Simulation summary

Formula; Space group; System; Method; Heat-capacity-weighted anharmonic phonon linewidth as a percentage of frequency
Nd2LiHO3; Immm, no. 71; at 300 kelvin; r2SCAN meta-GGA; 6.2
Ga2SrB2O7; Cmcm, no. 63; at 300 kelvin; r2SCAN meta-GGA; 2.5
IrCaNaH6; F-43m, no. 216; at 300 kelvin; r2SCAN meta-GGA; 1.2
Ba2La(CO3)3F; P21/m; at 300 K; r2SCAN meta-GGA; 3.2
CaN; C2/m, no. 12; at 300 kelvin; r2SCAN meta-GGA; 1.7
CsVS2O8; P-3, no. 147; at 600 kelvin; r2SCAN+U; 4.9
K3TbP2O8; P2_1/m, no. 11; at 300 kelvin; r2SCAN meta-GGA; 2.6
dimagnesium nickel tetrahydride (Mg2NiH4); C2/c, no. 15; at 300 kelvin; r2SCAN meta-GGA; 5.6